DFT results

Fe2O3 (iron oxide) (space group R-3c, rhombohedral), (0001)-oriented surface, 8.8 Å film; DFT-PBE; work function φ 3.61 eV [lab value: Fe2O3 (α, R-3c): work function = 4.5 eV (single crystal, (0001) face, ion-bombarded surface)]
SiGe (space group P3m1, trigonal); DFT-PBEsol; theoretical largest energy gap near the Fermi level 0.258 eV; theoretical E_LUMO − E_HOMO 0.258 eV [lab value: Si0.5Ge0.5 (alloy, amorphous): optical gap = 1.45 eV (film, hydrogenated a-Si,Ge:H, about 50 at.% Ge, glow discharge, Tauc plot)]
N-melilite La2Si3N4O3; MACE-MPA-0 (machine-learned potential) (remark: without LO-TO splitting); top zone-centre optical mode 1013 cm^-1
Nb3S4 (niobium sulfide) (space group P6_3/m, hexagonal), neutral interstitial He atom, 28-atom cell, S-rich; DFT-PBEsol; formation energy E_f 0.03 eV